Computed values

Crystal	Space group	Case	Functional	Remark	Result	measured
Li2RuO3	P21/m	no spin	r²SCAN	-	volume 9 Å³ per atom	-
F₂Si₃Y₃	No. 63	-	r2SCAN+rVV10	-	volume 18 Å³ per atom	-
alpha-ThC2	C2/c	-	r²SCAN	-	width of the clear window above the lowest plasmon 0.00 eV; width of the hyperbolic range of photon energy 0.09 eV; chroma C* 18; lightness L* 87; redness a* -5; yellowness b* 18	-
Hf₂S₄Sc	No. 65	-	GGA-PBEsol	-	volume 18 Å³ per atom	-
La2Rh3Cd4O2	I4/mmm	-	r²SCAN	-	root-mean-square Fermi velocity 3.27 10⁵ m/s; ratio of the middle to the lowest plasma frequency 2.6	-
lead cyanamide	No. 62	-	r²SCAN	-	density 6.37 g/cm³; energy above competing phases 64 meV/atom; cohesive energy 4.95 eV/atom	density = 6.8 g/cm³
Ta2BSe2	P-3m1	-	r2SCAN+D4	-	spin polarisation of the current, negative for the minority spin 0.0 %; root-mean-square Fermi velocity 5.92 10⁵ m/s; lowest plasma frequency of any direction 0.84 eV; highest plasma frequency of any direction 4.68 eV; resistivity times mean free path 20.1 10⁻¹⁶ Ω m²; resistivity times mean free path, along the best axis 13.6 10⁻¹⁶ Ω m²	-
TaIrSi	Pnma	-	a learned potential, quasi-harmonic to first order, on a structure that the potential relaxed and DFT didn't	-	mean linear thermal expansion at 300 K by a learned potential 6.0 10⁻⁶/K; mean linear thermal expansion from 300 to 1000 K by a learned potential 6.5 10⁻⁶/K; mean Grüneisen parameter at 300 K by a learned potential 1.92; thermal pressure coefficient at 300 K by a learned potential 4.84 MPa/K; thermal expansion along a at 300 K by a learned potential 3.5 10⁻⁶/K; thermal expansion along b at 300 K by a learned potential 8.0 10⁻⁶/K	-
AsBrTh	No. 59	-	r2SCAN+rVV10	-	formation energy -1.6 eV per atom	-
Pt2Be	I4/mmm	-	r²SCAN	-	resistivity at 300 K 5 μΩ cm	-
CuLi₂O₄Tm	No. 12	-	r²SCAN	4f levels left out	calculated band gap 0.5 eV	-
Tl2PtCl6	Fm-3m	gap: HSE06, wavelength: 589, thickness: 500	r2SCAN+rVV10 with independent particles and HSE06's gap, where absorption reaches 1 per μm	by direct transitions alone, 0.87 eV above the indirect gap	photon energy at which absorption reaches 1 per μm 3.44 eV	-